First-principles data

* Mg2SeS in P-4m2: DFT-LDA average electron effective mass 0.23 mₑ
* monoclinic TiZrSe2Te2 in C2/m, on the lattice of HfZrSe2Te2: rVV10 ⟨d_NN⟩ 2.720 Å, average of the 6 shortest interatomic distances from the Ti site 2.773 Å